cubic Al [Fm-3m], random distribution of Ge on the Al sublattice, N_defects/N_sites = 25.0/100 | GGA-PBEsol | typical distance from Ge to the nearest Ge: 2.92 Å | typical distance from Ge to the nearest Al: 2.79 Å | typical distance from Al to the nearest Al: 2.82 Å